Computed values

According to PBEsol on HSE06 geometries, a complex of the F interstitial and a substitutional As impurity in c-elemental silicon (charge +1, spin 1/2, about Cs symmetry, nucleus: Si with 1 F at 1.84 Å, 2 Si at 2.32 Å and 1 As at 2.40 Å, with the most spin) (remark: this charge is never the stable one; probably depends on the cell's size; the isotropic part lacks core polarization) has a ²⁹Si isotropic hyperfine coupling constant of -125 MHz and an anisotropic HF interaction constant b for ²⁹Si (defined by A∥ = a + 2b) of -16.6 MHz.
According to PBEsol on HSE06 geometries, Al on Si's site next to interstitial H in 4H-SiC (P63mc) (4H polytype, charge -1, spin 1/2, on the quasi-cubic site of Si, about Cs symmetry, nucleus: Si with 4 C at 1.87 to 1.91 Å and 1 H at 1.94 Å, 1.94 Å from the atom with the most spin, mean of 2 alike) (remark: this charge is never the stable one; the isotropic part lacks core polarization) has a ²⁹Si isotropic hyperfine coupling constant of -36.8 MHz and an anisotropic HF interaction constant b for ²⁹Si (defined by A∥ = a + 2b) of -0.31 MHz.
At the PBEsol on HSE06 geometries level, a complex of the H interstitial and a substitutional Ge impurity at the Si site in α-quartz silicon(IV) oxide (charge 0, spin 1/2, about C1 symmetry, nucleus: Si with 4 O at 1.60 to 1.61 Å, 3.21 Å from the atom with the most spin) (remark: this charge is never the stable one; the isotropic part lacks core polarization) shows a ²⁹Si isotropic hyperfine coupling constant of -17.5 MHz and an anisotropic HF interaction constant b for ²⁹Si (defined by A∥ = a + 2b) of -1.73 MHz.
At the DD-PBE0 on HSE06 geometries level, Mn on Si's site in beta-Si3N4 (P63/m) (charge -1, spin 2, about Cs symmetry, nucleus: Si with 4 N at 1.67 to 1.75 Å, 3.08 Å from the atom with the most spin, mean of 4 alike) (remark: the isotropic part lacks core polarization) shows a ²⁹Si isotropic hyperfine coupling constant of -4.36 MHz and an anisotropic HF interaction constant b for ²⁹Si (defined by A∥ = a + 2b) of -0.56 MHz.